DFT results

[r²SCAN+rVV10] AuZn2Bi (P21/m, no. 11): energy of formation = -0.12 eV/atom
[r2SCAN] Hf3GeC2 (Cmcm, no. 63): energy of formation = -0.84 eV/atom
[r2SCAN] YAuRu2O6 (P1, no. 1): energy of formation = -1.65 eV/atom
[r2SCAN] MnFeAl3Si (P42/mnm): energy of formation = -0.23 eV/atom